Calculated properties

compound, space group, functional, result
BaIr₂Al₅, "Immm, #71", DFT (r2SCAN), elastic constant (C44) 28.5 GPa; elastic constant (C55) 25.7 GPa; elastic constant (C66) 73.5 GPa
Ta₄NiB, "P4/mcc, #124", DFT (r2SCAN), elastic constant (C11) 407 GPa; elastic constant (C12) 175 GPa; elastic constant (C13) 148 GPa; elastic constant (C33) 435 GPa; elastic constant (C44) 150 GPa; elastic constant (C66) 141 GPa
Y₂NiS, "Cmcm, #63", DFT (r2SCAN), elastic constant (C44) 47.4 GPa; elastic constant (C55) 71.4 GPa; elastic constant (C66) 39.3 GPa
Sc₂Hf₂Ir₃, "R3̄m, #166", DFT (r2SCAN), elastic constant (C11) 273 GPa; elastic constant (C12) 118 GPa; elastic constant (C13) 115 GPa; elastic constant (C33) 212 GPa; elastic constant (C44) 83.2 GPa; elastic constant (C14) 23.3 GPa